{"compound": "Rb2MnCu2Te4", "system": "(110) film, about 8 Å thick (on the ordered crystal's own axes), with Se for the outermost Te", "method": "HSE06 hybrid DFT", "largest local magnetic moment (spin contribution) [μ_B]": 3.819}
{"compound": "monoclinic CoC6N6H8O2", "space_group": "C2/m", "method": "vdW-DF2", "largest local magnetic moment (spin contribution) [μ_B]": 2.593}
{"compound": "BaY2O4", "space_group": "Fd-3m", "system": "neutral Y interstitial, 28-atom cell", "method": "r2SCAN+D3(BJ)", "largest local magnetic moment (spin contribution) [μ_B]": 0.084}
{"compound": "FrCdCl3", "space_group": "Pm-3m", "system": "neutral Fr vacancy, 40-atom cell", "method": "r2SCAN+D3(BJ)", "largest local magnetic moment (spin contribution) [μ_B]": 0.038}
{"compound": "monoclinic CuZrF6 (copper zirconium fluoride)", "space_group": "C2/m", "system": "(100) slab, d_slab = 8.6 Å", "method": "HSE06 hybrid DFT", "largest local magnetic moment (spin contribution) [μ_B]": 0.859}
{"compound": "monoclinic Nb2VSe4 (niobium vanadium selenide)", "space_group": "C2/m", "system": "(010) slab, d_slab = 3.4 Å", "method": "HSE06 hybrid DFT", "remark": "not the ground state", "largest local magnetic moment (spin contribution) [μ_B]": 2.504}
{"compound": "trigonal LiTl2TiCl6 (lithium thallium titanium chloride)", "space_group": "P-3m1", "system": "(10-10) slab, d_slab = 5.9 Å", "method": "MS-PBEl", "largest local magnetic moment (spin contribution) [μ_B]": 0.896}
{"compound": "monoclinic Y2VO5 (yttrium vanadium oxide)", "space_group": "C2/c", "method": "r2SCAN meta-GGA", "largest local magnetic moment (spin contribution) [μ_B]": 0.754}
{"compound": "V3CrSe8", "space_group": "R-3m", "system": "Sb substituting for Se (next to 1 Cr and 2 V), 1 in 16", "method": "HISS", "largest local magnetic moment (spin contribution) [μ_B]": 3.083}
{"compound": "tetragonal Ag2ZnCl4 (silver zinc chloride)", "space_group": "I-4", "system": "Se_Cl, with 12.5% selenium", "method": "PBEsol+D3", "remark": "doubtful: the cells may differ in a second way, such as a distortion that only some of them made, so their differences needn't come from the stated change", "largest local magnetic moment (spin contribution) [μ_B]": 0.273}
{"compound": "TiMnRhGe (titanium manganese rhodium germanide)", "system": "(110)-oriented film, thickness ≈ 13 Å", "method": "GGA-PBEsol", "largest local magnetic moment (spin contribution) [μ_B]": 2.668}
{"compound": "tetragonal Ba2Cu2CoO2Se2", "space_group": "I4/mmm", "method": "r2SCAN meta-GGA", "largest local magnetic moment (spin contribution) [μ_B]": 2.424}
{"compound": "orthorhombic MgCrGaS4 (magnesium chromium gallium sulfide)", "space_group": "Imma", "system": "As_S (next to 1 Cr, 2 Ga and 1 Mg), 1-in-16 replacement", "method": "GGA-PBEsol", "largest local magnetic moment (spin contribution) [μ_B]": 2.704}
{"compound": "beta-YF3-type GdF3(010)", "system": "d_slab = 10.4 Å", "method": "HSE06 hybrid DFT", "largest local magnetic moment (spin contribution) [μ_B]": 6.845}
{"compound": "hexagonal U3O8(10-10)", "system": "d_slab = 11.7 Å", "method": "GGA-PBEsol", "largest local magnetic moment (spin contribution) [μ_B]": 0.723}
{"compound": "monoclinic YMn3Al2Ga2O12", "space_group": "C2/m", "method": "r2SCAN+rVV10", "remark": "not the ground state", "largest local magnetic moment (spin contribution) [μ_B]": 3.462, "ΔE_mix vs. Im-3 YMn3Al4O12 and Im-3 YMn3Ga4O12 [meV/atom]": 3.674}
{"compound": "cubic Cs2UBr6 (cesium uranium bromide)", "space_group": "Fm-3m", "method": "HSE06 hybrid DFT", "largest local magnetic moment (spin contribution) [μ_B]": 2.064}
{"compound": "trigonal Sn2NiF6 (tin nickel fluoride)", "space_group": "P-3", "system": "(10-10) slab, d_slab = 10.1 Å", "method": "PBEsol+U", "largest local magnetic moment (spin contribution) [μ_B]": 1.800}
{"compound": "trigonal Pr2O2S", "space_group": "P-3m1", "method": "HSE06 hybrid DFT", "largest local magnetic moment (spin contribution) [μ_B]": 1.890}
{"compound": "tetragonal RbGdTe4 (rubidium gadolinium telluride)", "space_group": "P4/nbm", "system": "(100) slab, d_slab = 10.1 Å", "method": "HSE06 hybrid DFT", "largest local magnetic moment (spin contribution) [μ_B]": 6.907}
{"compound": "tetragonal Mg6VZnO8 (magnesium vanadium zinc oxide)", "space_group": "P4/mmm", "method": "r2SCAN meta-GGA", "largest local magnetic moment (spin contribution) [μ_B]": 2.365}
{"compound": "rhombohedral BaSrBi2NiTe2O12", "space_group": "R3", "method": "N12-SX", "largest local magnetic moment (spin contribution) [μ_B]": 1.738}
{"compound": "tetragonal CsK2CoO2 (cesium potassium cobalt oxide)", "space_group": "I4/mmm", "system": "Ba_Cs, 1-in-5 replacement", "method": "r2SCAN+rVV10", "largest local magnetic moment (spin contribution) [μ_B]": 1.785}
{"compound": "W2Mo3S2Se8", "system": "Al_Mo (site 3 of 3) in a sheet, 1-in-6 replacement", "method": "SCAN+rVV10", "largest local magnetic moment (spin contribution) [μ_B]": 0.843}
{"compound": "LaPdGe2Si", "system": "(100) film, about 11 Å thick (on the ordered crystal's own axes), with Pr for the outermost La", "method": "GGA-PBEsol", "largest local magnetic moment (spin contribution) [μ_B]": 2.184}
{"compound": "orthorhombic K2VCl3F(010)", "space_group": "Immm", "system": "d_slab = 12.2 Å", "method": "HSE12s", "remark": "not the ground state", "largest local magnetic moment (spin contribution) [μ_B]": 2.452}
{"compound": "Cr2Se2ClI", "space_group": "Pmm2", "method": "r2SCAN+rVV10", "largest local magnetic moment (spin contribution) [μ_B]": 3.015}
{"compound": "orthorhombic AgMnZrS4 (silver manganese zirconium sulfide)", "space_group": "Imma", "method": "r2SCAN meta-GGA", "remark": "not the ground state", "largest local magnetic moment (spin contribution) [μ_B]": 3.945}
{"compound": "trigonal TaMoSe2Te2", "space_group": "P3m1", "method": "rVV10", "remark": "doubtful", "largest local magnetic moment (spin contribution) [μ_B]": 0.154}
{"compound": "monoclinic FeAg2CuO4 (iron silver copper oxide)", "space_group": "P2/m", "method": "r2SCAN meta-GGA", "remark": "doubtful", "largest local magnetic moment (spin contribution) [μ_B]": 1.670}
{"compound": "tetragonal CsK2OsO4 (cesium potassium osmium oxide)", "space_group": "I-4m2", "system": "(100) slab, d_slab = 6.4 Å", "method": "r2SCAN meta-GGA", "largest local magnetic moment (spin contribution) [μ_B]": 0.401}
{"compound": "tetragonal YCoRuGe2 (yttrium cobalt ruthenium germanide)", "space_group": "I-4m2", "system": "(100) slab, d_slab = 4.0 Å", "method": "HSE06 hybrid DFT", "remark": "doubtful", "largest local magnetic moment (spin contribution) [μ_B]": 1.837}